Computed values

HSE06 predicts that Hg_{Mg} in rock-salt magnesia (net spin 2 μB at charge +2 and 1 μB at charge +1) (remark: such barriers missed their lab check, and real ones can be far lower) has a hole capture barrier Eb (classical, CCD, initial charge state q = +1) of 0.06 eV and a Marcus-theory energy barrier to hole capture, initial charge +1 of 0.06 eV.
HSE06 predicts that Fe on Ga's site next to a vacancy of N in wurtzite GaN (P63mc) (net spin 5 μB at charge +1 and 4 μB at charge 0) (remark: from an extrapolated curve; such barriers missed their lab check, and real ones can be far lower) has a classical electron capture barrier at charge +1 from the configuration coordinate diagram of 0.75 eV.
HSE06 predicts that the (C_{O}–V_{O}) defect complex in monoclinic hafnia (on the O site with 4 Hf neighbours at a mean 2.20 Å and the O site with 3 Hf neighbours at a mean 2.08 Å, net spin 1 μB at charge +3 and 0 μB at charge +2, in a metastable form at charge +3) (remark: it has rearranged away from the named sites; one charge is never the lowest (negative U); the host also self-traps holes; such barriers missed their lab check, and real ones can be far lower) has a hole capture barrier Eb (classical, CCD, initial charge state q = +2) of 0.26 eV and a Marcus-theory energy barrier to hole capture, initial charge +2 of 0.23 eV.
HSE06 gives the (Ti_{Si}–H_{i}) defect complex in β-silicon nitride (net spin 1 μB at charge -2 and 0 μB at charge -3, in a metastable form at charge -2) (remark: a lower electronic state was found; the pair isn't bound at some charges; such barriers missed their lab check, and real ones can be far lower) a classical electron capture barrier at charge -2 from the configuration coordinate diagram of 0.14 eV and a Marcus activation energy for electron capture by the defect in charge state -2 of 0.14 eV.
HISS predicts that Cd_{Sn} in tetragonal rutile stannic oxide (net spin 3 μB at charge +1 and 2 μB at charge 0, in a metastable form at charge 0) (remark: such barriers missed their lab check, and real ones can be far lower) has a classical electron capture barrier at charge +1 from the configuration coordinate diagram of 1.68 eV, a Marcus activation energy for electron capture by the defect in charge state +1 of 2.29 eV, a hole capture barrier Eb (classical, CCD, initial charge state q = 0) of 0.01 eV and a Marcus-theory energy barrier to hole capture, initial charge 0 of 0.00 eV.
HSE06 gives Al_{Hf} in HZO (Pc, monoclinic) (net spin 1 μB at charge 0 and 0 μB at charge -1) (remark: the same atoms are lower as another defect; such barriers missed their lab check, and real ones can be far lower) a classical electron capture barrier at charge 0 from the configuration coordinate diagram of 1.74 eV.
HSE06 predicts that the (C_{O}–H_{i}) defect complex in c-indium(III) oxide (net spin 0 μB at charge +3 and 1 μB at charge +2, in a metastable form at charge +3) (remark: it has rearranged away from the named sites; one charge is never the lowest (negative U); the host also self-traps holes; such barriers missed their lab check, and real ones can be far lower) has a hole capture barrier Eb (classical, CCD, initial charge state q = +2) of 0.01 eV.
r2SCAN predicts that the (Hf_{Si}–F_{i}) defect complex in α-quartz silicon dioxide (P3_221, trigonal) (net spin 0 μB at charge +1 and 1 μB at charge 0, in a metastable form at charge +1) (remark: the same atoms are lower as another defect; one vibration describes it poorly; one charge would lose its carrier to a band; such barriers missed their lab check, and real ones can be far lower) has a hole capture barrier Eb (classical, CCD, initial charge state q = 0) of 0.90 eV.
DD-r2SCAN predicts that Sn_{La} in hexagonal lanthana (P-3m1, trigonal) (net spin 0 μB at charge -1 and 1 μB at charge -2, in a metastable form at charge -1) (remark: one charge is never the lowest (negative U); one vibration describes it poorly; from an extrapolated curve; such barriers missed their lab check, and real ones can be far lower) has a classical electron capture barrier at charge -1 from the configuration coordinate diagram of 0.28 eV and a Marcus activation energy for electron capture by the defect in charge state -1 of 0.21 eV.
DD-r2SCAN gives Os on Ti's site in tetragonal SrTiO3 (I4/mcm) (net spin 0 μB at charge +4 and 1 μB at charge +3) (remark: the carrier changes its orbital on the way; depends on the cell's size; may include a distortion of the host itself; from an extrapolated curve; such barriers missed their lab check, and real ones can be far lower) a classical electron capture barrier at charge +4 from the configuration coordinate diagram of 1.45 eV.
HSE06 predicts that the (Mg_{Si}–F_{i}) defect complex in 4H-silicon carbide (on the hexagonal site of Si, net spin 1 μB at charge -2 and 0 μB at charge -3) (remark: one charge is never the lowest (negative U); the pair isn't bound at some charges; such barriers missed their lab check, and real ones can be far lower) has a classical electron capture barrier at charge -2 from the configuration coordinate diagram of 0.03 eV, a Marcus activation energy for electron capture by the defect in charge state -2 of 0.05 eV and a Marcus-theory energy barrier to hole capture, initial charge -3 of 0.81 eV.
DD-r2SCAN gives Ni_{Y} in cubic yttria (Ia-3, cubic) (on the Y site with 6 O neighbours at a mean 2.28 Å, net spin 1 μB at charge 0 and 2 μB at charge -1) (remark: the carrier changes its orbital on the way; such barriers missed their lab check, and real ones can be far lower) a classical electron capture barrier at charge 0 from the configuration coordinate diagram of 2.05 eV.